Computed values

When titanium incorporated on the hafnium sublattice (Ti_Hf) in polar orthorhombic hafnia (Pca2₁, no. 29) (charge -2, spin 1, about C1 symmetry, nucleus: Ti with 7 O at 2.15 to 2.40 Å, part of the defect and with the most spin) is calculated with PBEsol on HSE06 geometries (remark: transition-metal guests' couplings missed their lab check; the electron may be partly the host's own; the orbital term is left out, and may be large), the A_dip(⁴⁷Ti) (A∥ = A_iso + 2A_dip) is -1.89 MHz.